DFT (r2SCAN) gives Cu2Au2Ge (C2/m, No. 12) a spectral reflectance R(λ) at 450 nm of 57 %, a spectral reflectance R(λ) at 550 nm of 62 %, a spectral reflectance R(λ) at 633 nm of 65 % and a spectral reflectance R(λ) at 650 nm of 67 %.
DFT (r2SCAN) gives Mg4Pt2Zn (R-3m, No. 166) a spectral reflectance R(λ) at 450 nm of 58 %, a spectral reflectance R(λ) at 550 nm of 69 %, a spectral reflectance R(λ) at 633 nm of 74 % and a spectral reflectance R(λ) at 650 nm of 75 %.
DFT (r2SCAN) predicts that Ir2ZrGe (Cmcm, No. 63) has a spectral reflectance R(λ) at 450 nm of 48 %, a spectral reflectance R(λ) at 550 nm of 52 %, a spectral reflectance R(λ) at 633 nm of 52 % and a spectral reflectance R(λ) at 650 nm of 52 %.
DFT (r2SCAN) predicts that Pt3Cu2Ga (Cmmm, No. 65) has a spectral reflectance R(λ) at 450 nm of 55 %, a spectral reflectance R(λ) at 550 nm of 55 %, a spectral reflectance R(λ) at 633 nm of 58 % and a spectral reflectance R(λ) at 650 nm of 59 %.